Computed values

NaMg2As2 in No. 166
functional: rev-vdW-DF2
density: 3.150 g/cm³
mean distance to the nearest neighbour: 2.703 Å
lattice constant a: 4.470 Å
mean distance from the Mg site to its 3 nearest neighbours: 2.601 Å

CrZn2Te3 in No. 44
functional: GGA-PBE
density: 5.239 g/cm³
mean distance to the nearest neighbour: 2.678 Å
lattice constant a: 4.330 Å
lattice constant b: 13.21 Å
lattice constant c: 6.269 Å
mean distance from the Cr site to its 4 nearest neighbours: 2.703 Å

La6ZnAlC2 in P4/mmm
functional: GGA-PBEsol
density: 5.857 g/cm³
mean distance to the nearest neighbour: 2.773 Å
lattice constant a: 5.130 Å
lattice constant c: 10.23 Å
mean distance from the Al site to its 12 nearest neighbours: 3.622 Å

CdCaO2 in No. 115
functional: GGA-PBEsol
density: 4.599 g/cm³
mean distance to the nearest neighbour: 2.213 Å
lattice constant a: 3.747 Å
mean distance from the Ca site to its 4 nearest neighbours: 2.227 Å

PbBi in No. 123
functional: GGA-PBE
density: 10.69 g/cm³

NiCu2 in Fm-3m
functional: GGA-PBEsol
density: 7.918 g/cm³
mean distance to the nearest neighbour: 2.330 Å
lattice constant a: 5.381 Å
mean distance from the Cu site to its 4 nearest neighbours: 2.330 Å

Li2TaNbO6 in No. 25
functional: GGA-PBEsol
density: 5.163 g/cm³
mean distance to the nearest neighbour: 1.934 Å
lattice constant a: 3.913 Å
lattice constant b: 7.826 Å
lattice constant c: 4.029 Å
mean distance from the Li site to its 12 nearest neighbours: 2.686 Å

Pb7Sn in No. 156
functional: GGA-PBEsol
density: 8.063 g/cm³
mean distance to the nearest neighbour: 2.950 Å
lattice constant a: 4.829 Å
lattice constant c: 16.00 Å
mean distance from the Pb site to its 4 nearest neighbours: 2.978 Å

Pb3C2Ge in No. 119
functional: DFT-LDA
density: 9.758 g/cm³
mean distance to the nearest neighbour: 2.292 Å
lattice constant a: 3.292 Å
lattice constant c: 22.55 Å
mean distance from the Pb site to its first shell of neighbours: 2.789 Å

TlAlTe2 in No. 140
functional: r2SCAN meta-GGA
density: 6.305 g/cm³
mean distance to the nearest neighbour: 2.842 Å
lattice constant a: 8.649 Å
lattice constant c: 6.851 Å
mean distance from the Al site to its 4 nearest neighbours: 2.647 Å

FePd in R-3m
functional: GGA-PBEsol
density: 10.18 g/cm³
mean distance to the nearest neighbour: 2.642 Å
lattice constant a: 2.668 Å
lattice constant c: 12.88 Å
shortest distance from Pd to another atom: 2.642 Å

YSb2 in No. 191
functional: GGA-PBEsol
density: 7.045 g/cm³
mean distance to the nearest neighbour: 3.113 Å
lattice constant a: 5.345 Å
lattice constant c: 3.167 Å
mean distance from the Sb site to its 3 nearest neighbours: 3.086 Å

CdSnO2 in No. 11
functional: rev-vdW-DF2
density: 6.294 g/cm³
mean distance to the nearest neighbour: 2.140 Å
lattice constant a: 5.108 Å
lattice constant b: 3.551 Å
lattice constant c: 7.789 Å
β of the conventional cell: 100.7 °

RbHg2AsSe in No. 119
functional: GGA-PBEsol
density: 6.328 g/cm³
lattice constant a: 4.713 Å
mean distance from the Hg site to its 3 nearest neighbours: 2.626 Å

BeZn3Te4 in R3m
functional: GGA-PBEsol
density: 5.607 g/cm³
mean distance to the nearest neighbour: 2.551 Å
lattice constant a: 4.214 Å
lattice constant c: 41.35 Å
mean distance from the Te site to its 4 nearest neighbours: 2.583 Å

ZrReS3Te in P3m1
functional: PBE+D3(BJ)
density: 6.668 g/cm³
mean distance to the nearest neighbour: 2.531 Å
lattice constant a: 3.398 Å
lattice constant c: 12.48 Å
mean distance from the Zr site to its 6 nearest neighbours: 2.719 Å

GaPO4 in I-4
functional: GGA-PBE
density: 2.921 g/cm³
mean distance to the nearest neighbour: 1.597 Å
lattice constant a: 4.999 Å
lattice constant c: 7.492 Å
mean distance from the Ga site to its 4 nearest neighbours: 1.844 Å
lab value: GaPO4 (P3121): density 3570 kg/m³

AgPdNi2Si4 in No. 6
functional: GGA-PBEsol
density: 6.731 g/cm³
mean distance to the nearest neighbour: 2.348 Å
lattice constant a: 5.431 Å
lattice constant b: 3.426 Å
lattice constant c: 5.887 Å
β of the conventional cell: 90.53 °

KLaTi2O6 in No. 38
functional: GGA-PBE
density: 4.989 g/cm³
mean distance to the nearest neighbour: 2.066 Å
lattice constant a: 7.860 Å
lattice constant b: 5.586 Å
lattice constant c: 5.606 Å
mean distance from the Ti site to its 6 nearest neighbours: 1.985 Å

NaBiH6 in No. 148, +1.5% biaxial strain parallel to (0001)
functional: GGA-PBE
density: 3.486 g/cm³
mean distance to the nearest neighbour: 1.961 Å
shortest distance from Bi to its first shell of neighbours: 1.913 Å
longest distance from Bi to its first shell of neighbours: 1.913 Å

VRuSi in P-62m
functional: GGA-PBE
density: 7.293 g/cm³
mean distance to the nearest neighbour: 2.463 Å
lattice constant a: 6.375 Å
lattice constant c: 3.496 Å
mean distance from the V site to its 15 nearest neighbours: 2.892 Å

GaBAs2 in No. 115
functional: GGA-PBE
density: 5.175 g/cm³
mean distance to the nearest neighbour: 2.236 Å
lattice constant a: 3.691 Å
lattice constant c: 5.425 Å
mean distance from the Ga site to its 4 nearest neighbours: 2.418 Å

WO2 in P21/c
functional: GGA-PBE
density: 11.65 g/cm³
mean distance to the nearest neighbour: 2.044 Å
lattice constant a: 4.854 Å
lattice constant b: 4.566 Å
lattice constant c: 5.761 Å
β of the conventional cell: 105.5 °
lab value: density 11.05 g/cm³, a = 4.86, c = 2.77 Å (distorted rutile, rutile-type subcell of distorted structure, on the paper's own axes)

ordered Hf0.5Ti0.5Ge in No. 65
functional: GGA-PBE
density: 8.742 g/cm³
mean distance to the nearest neighbour: 2.660 Å
lattice constant a: 3.842 Å
lattice constant b: 4.872 Å
lattice constant c: 7.541 Å
mean distance from the Ge site to its 12 nearest neighbours: 2.959 Å

CdSnSeTe in No. 156
functional: GGA-PBEsol
density: 5.593 g/cm³
mean distance to the nearest neighbour: 2.767 Å
lattice constant a: 4.869 Å
lattice constant c: 6.329 Å
mean distance from the Sn site to its 4 nearest neighbours: 2.862 Å

TaRhIr2 in No. 123
functional: GGA-PBEsol
density: 19.11 g/cm³
mean distance to the nearest neighbour: 2.736 Å
lattice constant a: 3.879 Å
lattice constant c: 3.860 Å
mean distance from the Ir site to its 12 nearest neighbours: 2.738 Å

LiPd2Sb in No. 225
functional: GGA-PBE
density: 8.772 g/cm³
mean distance to the nearest neighbour: 2.759 Å
lattice constant a: 6.371 Å
mean distance from the Sb site to its 8 nearest neighbours: 2.759 Å

LiZn in No. 221
functional: GGA-PBEsol
density: 4.291 g/cm³
mean distance to the nearest neighbour: 2.629 Å
lattice constant a: 3.036 Å
mean distance from the Li site to its 12 nearest neighbours: 2.765 Å

In2AlBZrO6 in No. 160
functional: GGA-PBE
density: 4.492 g/cm³
mean distance to the nearest neighbour: 1.822 Å
lattice constant a: 5.644 Å
lattice constant c: 18.28 Å
mean distance from the In site to its first shell of neighbours: 3.221 Å

ordered Cd0.5Mg2.5Sb2 in No. 111
functional: GGA-PBEsol
density: 4.124 g/cm³
mean distance to the nearest neighbour: 2.857 Å
lattice constant a: 6.598 Å
lattice constant c: 6.669 Å
mean distance from the Mg site to its first shell of neighbours: 2.992 Å

ordered SnSe0.5Te0.5 in No. 26
functional: GGA-PBEsol
density: 6.540 g/cm³
mean distance to the nearest neighbour: 2.839 Å
lattice constant a: 4.289 Å
lattice constant b: 6.324 Å
lattice constant c: 8.313 Å
mean distance from the Sn site to its 6 nearest neighbours: 3.135 Å

Mg2AsI in No. 160
functional: PBE+D3(BJ)
density: 3.392 g/cm³
mean distance to the nearest neighbour: 2.602 Å
lattice constant a: 4.405 Å
lattice constant c: 21.89 Å
mean distance from the Mg site to its first shell of neighbours: 2.526 Å